Task: estimate the SevenNet-0 (machine-learned potential) result for SbBAs<sub>2</sub> (P-3m1) (remark: doubtful: it includes the strain energy of another functional's geometry).
Answer: formation energy 0.18 eV/atom

Task: estimate the PET-OMat-S (machine-learned potential) result for Ga<sub>5</sub>AlSb<sub>6</sub> (Cm).
Answer: formation energy -0.14 eV/atom

Q: What does MACE-MPA-0 (machine-learned potential) give for Ag<sub>3</sub>Zn<sub>3</sub>Ga<sub>2</sub> (P-6m2)?
A: The formation energy is -0.02 eV/atom.

Q: What does PET-MAD-S 1.6 (machine-learned potential) give for NbTaMo2 (Fm-3m)?
A: The formation energy is -0.15 eV/atom.